{"compound": "4H-SiC", "space_group": "P6₃mc", "system": "iron at an interstitial site, 4H, q = -2, n_def = 1×10²⁰ cm⁻³, without phonon-carrier scattering, isotropic average", "method": "PBEsol (partly with r2SCAN force constants) + T-matrix and Boltzmann transport", "remark": "the same calculation in r2SCAN missed its lab check on dopants that give free carriers; the defect's scattering is probably a little low; from a small supercell, whose images affect the defect strongly", "lattice thermal conductivity at 300 K with defect scattering from force-constant changes only (defect mass neglected) [W/(m·K)]": 295}